DFT results

Calculations on BaAl4S7 [Pmn2_1, No. 31] (T/K = 600) with r2SCAN meta-GGA yield a lattice thermal conductivity κL of 0.75 W/mK, a κ_lat without phonon-isotope scattering of 0.75 W/mK, a κL at 100 nm grain size of 0.73 W/mK, a lattice component of thermal diffusivity of 0.43 mm²/s, a CV per unit volume of 1.72 MJ/(m³ K) and a heat-capacity-weighted anharmonic linewidth-to-frequency ratio in percent of 6.1.
Calculations on InAl11O17 [P63/mmc] (at 300 K) with r2SCAN meta-GGA yield a lattice thermal conductivity κL of 6.6 W/mK, a κ_lat without phonon-isotope scattering of 6.8 W/mK, a κL at 100 nm grain size of 5.5 W/mK, a lattice component of thermal diffusivity of 2.6 mm²/s, a CV per unit volume of 2.53 MJ/(m³ K) and a heat-capacity-weighted anharmonic linewidth-to-frequency ratio in percent of 1.4.